Calculated properties

## reaction Ru(cod)(CO)3* → Ru(cyclo[CCH2CH2CHCHCH2CH2CH])(CO)3* + H* on Ru(0001) precovered with 7.5 CO per nm², 1.59 nm² cell, cod: 1,5-cyclooctadiene
optB88-vdW//rev-vdW-DF2 results
remark: the same calculation in rev-vdW-DF2 missed its lab check on clean surfaces' barriers; a ligand is bound by another atom than usual
activation barrier from the adsorbed reactant: 0.70 eV

## alpha-Al2O3 [R-3c], C on Al's site next to a vacancy of O, net spin 2 μB at charge -1 and 1 μB at charge -2
DD-r²SCAN results
remark: the same atoms are lower as another defect; it has rearranged away from the named sites; such values missed their lab check
relaxation energy (charge -1, from the geometry of charge -2): 1.90 eV
Huang Rhys factor (charge -1, from the geometry of charge -2): 24
effective phonon energy (charge -1, along the -1/-2 configuration coordinate): 74 meV
relaxation energy (charge -2, from the geometry of charge -1): 1.92 eV
Huang Rhys factor (charge -2, from the geometry of charge -1): 25
effective phonon energy (charge -2, along the -1/-2 configuration coordinate): 72 meV

## oxidation of the In–As bond in In(OH)2(H2O)-AsH2 (a cluster model of InAs) by aqueous H2O2 in the presence of H3O⁺, 1 mol dm⁻³ preassociated etchant, 3 further water molecules treated explicitly, oxidation in more than one elementary step
ωB97M-V/SMD//B3LYP-D4 results
remark: this method missed its lab check; the change with temperature is unreliable; B3LYP-D4 and ωB97M-V disagree, so the saddle may be misplaced; probably too high, as this functional overestimates saddles with a long O-O bond; the metal has fewer neighbors than in many solids, so may react far more easily than its film; the metal may hold too few waters; ωB97M-V's barriers on metals are below measured ones
Gibbs energy barrier at 80 °C (largest rise from the reactants or any minimum reached first): 107.6 kJ/mol
log10 of the Eyring rate per bond in s⁻¹ (80 °C, 1 mol/L of preassociated etchant): -3.0

## (111) surface of iridium with 25% of its fcc hollows occupied by oxygen in a 2×2 superstructure, C atom (bonded to 3 H and N) of intact adsorbed MeNH2, adsorbate coverage of 0.98 per nm²
PBEsol ΔSCF on r²SCAN+rVV10 geometries results
remark: not checked against measurements
core-level C 1s binding-energy shift (relative to C bonded to 3 H and N in gaseous MeNH2, after adding the adsorbate-free surface's work function): -0.41 eV

## HfSiO4 [I41/amd], F on O's site next to a vacancy of Hf, charge 0, spin 1/2, about C1 symmetry, nucleus: Hf with 8 O at 1.97 to 2.39 Å, 2.39 Å from the atom with the most spin
DD-PBE0 on HSE06 geometries results
remark: this charge is never the stable one; the isotropic part lacks core polarization
isotropic ¹⁷⁷Hf hyperfine coupling a: -10.8 MHz
axial ¹⁷⁷Hf hyperfine coupling b (A∥ = a + 2b): -0.44 MHz

## ZrO2(-111) (monoclinic, clean surface), one impact of a neutral 25 eV Ar atom, incidence: normal, impact parameters: 0.79 Å (O, 1.2 Å deep) and 1.61 Å (Zr, 1.2 Å deep), slab temperature: 0 K, depth origin: topmost host atom, positive downward
r²SCAN molecular dynamics results
remark: one trajectory, not a mean
distance from the projectile to its nearest atom (at 1.2 fs): 3.70 Å
distance from the projectile to its nearest atom (at 7.1 fs): 3.21 Å
distance from the projectile to its nearest atom (at 13 fs): 2.80 Å
distance from the projectile to its nearest atom (at 18.9 fs): 2.32 Å
distance from the projectile to its nearest atom (at 25 fs): 1.84 Å
distance from the projectile to its nearest atom (at 31.7 fs): 1.76 Å

## SiH2F(ads) → SiH2(ads) + F(ads) on NiSi(010) (Ni/Si termination, b < a < c)
rev-vdW-DF2 results
F-Si distance in the transition state (breaking bond): 1.98 Å
magnitude of the transition state's imaginary frequency (rigid slab): 83 cm-1
net Bader charge on the adsorbate in the transition state: -0.50 e
zero-point correction to the forward barrier: 0.02 eV

## BN [#216], Mn_{B} center, charge -1, spin 5/2, about Td symmetry, nucleus: B with 4 N at 1.56 to 1.57 Å, 3.61 Å from the atom with the most spin, mean of 6 alike
HSE06 results
remark: in a test radical the isotropic part was over 25% off the all-electron value
isotropic ¹¹B hyperfine coupling a: -0.05 MHz
axial ¹¹B hyperfine coupling b (A∥ = a + 2b): 0.54 MHz

## Ga-Zn-O in the amorphous phase (Ga:Zn at. ratio 2:1), Ga atom (neighbours O at 1.87, 1.88, 1.99 and 2.00 Å; H at 1.63 Å; nearest metal Ga at 2.89 Å; 1.63 Å from the defect) at an O vacancy holding one H (charge -1; as H on metal; the missing O was bonded to 2 Ga and 1 Zn; nearest metals Zn at 1.8 Å, Ga at 1.8 Å, Ga at 2.4 Å, Ga at 3.0 Å and Ga at 3.2 Å)
LAK ΔSCF on r²SCAN geometries results
remark: not checked against measurements; a learned potential made the glass; it may ionize in a larger cell; metals trap two of the electrons; without the cell's charged background, about 0.2 eV higher per unit of positive charge
core-level Ga 2p binding-energy shift (relative to its element's mean in the defect-free film): -0.12 eV

## Ni(CO)4 adsorbate on delta-Ni2Si(100) indexed with b < a < c, Ni termination, precovered with I at 4.8 nm⁻², 1.05 nm² surface supercell
optB88-vdW//rev-vdW-DF2 results
remark: the same calculation in rev-vdW-DF2 missed its lab check on clean surfaces; the layer rearranges into a higher form than its reference, and a lower one may exist; it may split as it lands
adsorption energy (negative if bound): -1.91 eV

## amorphous HfO2 surface with F at an areal density of 6.7 atoms/nm², Si atom (bonded to 4 F, and to O of the surface) of intact adsorbed SiF4, adsorbate coverage of 0.84 per nm²
r²SCAN ΔSCF on r²SCAN+rVV10 geometries results
remark: its lab check passed, but had no case like this; one small patch, and a learned potential made the glass; the surface is metastable, as it has a lower form; a bond of the surface opens
core-level Si 2p3/2 binding energy (from the vacuum level of the adsorbate-free surface, calibrated to one measured line): 109.47 eV

## the reaction Zr(CH3)2(Cp)* → Zr(CH3)2* + (Cp)* on Si-terminated ZrSi2(021) (axes c < a < b)
r²SCAN+rVV10//rev-vdW-DF2 results
remark: this method puts whole depositions too far uphill
reaction energy (each species adsorbed separately): 0.88 eV

## a-InGaZnO (In:Ga:Zn = 1:1:4), Zn atom (bonded to 4 O; to 5 O without the defect; 1.98 Å from the defect) at an O vacancy (charge +2; the missing O was bonded to 1 Ga and 3 Zn; nearest metals Ga at 1.8 Å, Zn at 2.0 Å, Zn at 2.3 Å, Zn at 2.5 Å and Ga at 2.9 Å)
r²SCAN results
remark: such values missed their lab check; a learned potential made the glass
quadrupole coupling C_Q of ⁶⁷Zn: -28.6 MHz
field-gradient asymmetry η: 0.32

## bare Cu(111), F atom (bonded to Ta; F-Ta 1.88 Å; one of 4 alike) of intact adsorbed TaF5, coverage 1.14 per nm²
PBEsol ΔSCF on r²SCAN+rVV10 geometries results
remark: not checked against measurements
core-level F 1s binding-energy shift (relative to F bonded to Ta in gaseous TaF5, a mean over 5 such atoms, after adding the adsorbate-free surface's work function): -3.39 eV

## PtAl2 [#225], unsupported 1.08-nm-thick nanosheet with (100) faces, made, atomic layers: 7, termination: Al on both faces
PBEsol + non-self-consistent spin-orbit coupling on rescaled r²SCAN geometries results
density of states at the Fermi level: 0.374 states/(eV atom)

## gaseous Ru(C2H4)(CO)2, name: dicarbonyl(ethylene)ruthenium
G0W0@ωB97X-D3(BJ)//ωB97X-D3(BJ) results
remark: not checked against measurements
binding energy of occupied level 7 (counted from the highest, with levels of like energy grouped): 15.1 eV
binding energy of occupied level 8 (counted from the highest, with levels of like energy grouped): 15.4 eV
binding energy of occupied level 9 (counted from the highest, with levels of like energy grouped): 15.8 eV
binding energy of occupied level 10 (counted from the highest, with levels of like energy grouped): 16.1 eV
binding energy of occupied level 11 (counted from the highest, with levels of like energy grouped): 18.5 eV
binding energy of occupied level 12 (counted from the highest, with levels of like energy grouped): 19.5 eV

## bare Pt(111), reaction Et* + H* → C2H6 (ligand's removal by adsorbed hydrogen; following C2H6 → Et* + H*), 1.07 nm² cell
rev-vdW-DF2//r²SCAN+rVV10 results
remark: not checked against measurements; its electronic state is in doubt
activation barrier: 0.79 eV
reverse barrier (from the adsorbed products): 0.64 eV

## CH2CH2OH adsorbed on Rh(111) precovered with 1.9 (MeCp) per nm², 1.57 nm² cell
RPBE//rev-vdW-DF2 results
remark: the same calculation in rev-vdW-DF2 missed its lab check on clean surfaces
formation energy (against CH4(g), H2O(g) and H2(g)): 2.93 eV

## In-Zn-O in the amorphous phase (In:Zn at. ratio 2:1), Zn atom (bonded to 4 O; 3.29 Å from the defect) at an O vacancy holding one H (charge -1; as H on metal; the missing O was bonded to 3 In; nearest metals In at 1.8 Å, In at 2.1 Å, In at 2.7 Å, In at 3.5 Å and In at 3.6 Å)
r²SCAN results
remark: such values missed their lab check; a learned potential made the glass; it may ionize in a larger cell; metals trap two of the electrons, and in HSE06 such forms are almost never as stable as charge +1
quadrupole coupling C_Q of ⁶⁷Zn: 21.5 MHz
field-gradient asymmetry η: 0.17

## rutile (TiO2), Tc_{Ti} center, charge -1, spin 1, about D2h symmetry, nucleus: Ti with 6 O at 1.92 to 1.98 Å, 3.6 Å from the atom with the most spin, mean of 4 alike
PBEsol on HSE06 geometries results
remark: hardly checked against measurements for such a metal; the orbital term is left out, and may be large
axial ⁴⁷Ti hyperfine coupling b (A∥ = a + 2b): 0.15 MHz

## diamond cubic Si [#227], Ni_{i}-Ga_{Si}, charge 0, spin 1/2, about Cs symmetry, nucleus: Ni with 5 Si at 2.31 to 2.36 Å and 1 Ga at 2.37 Å, part of the defect and with the most spin
PBEsol on HSE06 geometries results
remark: transition-metal guests' couplings missed their lab check; much of the isotropic part may be the PAW potential's error; the orbital term is left out, and may be large
isotropic ⁶¹Ni hyperfine coupling a: 20.0 MHz

## the gas-phase protolysis HfI4 + PH3 → Hf(PH2)I3 + HI
transition-state theory with Eckart tunneling on ωB97M-V//ωB97X-D3(BJ) results
remark: this method missed its lab check on rates
log10 of the reaction probability per collision (100 °C, high-pressure limit): -23.6
log10 of the reaction probability per collision (200 °C, high-pressure limit): -19.3
log10 of the reaction probability per collision (300 °C, high-pressure limit): -16.5
log10 of the reaction probability per collision (400 °C, high-pressure limit): -14.5

## InGaZnO4 (amorphous), reaction In-O + NH3 → In-NH2 + H-O of one molecule with one In-O bond, single representative site, r(In–O) = 2.19 Å, 6 O on the attacked In, 4 In on the leaving O, angles to the bond 108°/112°/139°
PBE0-D3(BJ) on r²SCAN+rVV10 geometries results
remark: a learned potential made the glass; the attacked bond doesn't fully break
calculated gap of the cell at Γ (at the transition state): 2.96 eV
calculated gap of the cell at Γ (in the product): 3.04 eV

## tetragonal SrTiO3 [I4/mcm], Ni on Ti's site, charge 0
r²SCAN results
remark: such values missed their lab check
initial-state O 1s binding-energy shift from the perfect crystal (mean over 3 atoms 1.9 Å from the defect's centre, the lower in value of 2 sorts there): 0.24 eV
initial-state O 1s binding-energy shift from the perfect crystal (mean over 3 atoms 1.9 Å from the defect's centre, the higher in value of 2 sorts there): 0.29 eV